Calculations on a sheet of ordered Sn$_{0.5}$Ge$_{0.5}$Se (P2$_{1}$/m, No. 11) (1 ML) with DFT (LDA) yield an electron affinity of 4.26 eV. With DFT-PBE, we obtain for SnGeSi$_{4}$O$_{12}$ (C2, No. 5) (remark: doubtful) a hole mass (harmonic mean over directions) of 3.211 m_e. Experiment gives Si3N4 (amorphous) an electron affinity of 2.1 eV. Calculations on the (0001) surface of beta-Si3N4 (P63/m) (5.8 Å film) with DFT-PBE yield an electron affinity of 3.79 eV. As measured, ZrO2 (tetragonal, P42/nmc) has a mean surface energy of 0.9 J/m² (powder, nanostructure, surface enthalpy, nanocrystalline, area from XRD crystallite size, oxide melt solution calorimetry). With revPBE, we obtain for a ZrO$_{2}$(100) slab (P4$_{2}$/nmc, No. 137) (9.0-Å-thick slab) a surface energy of 1.26 J/m2.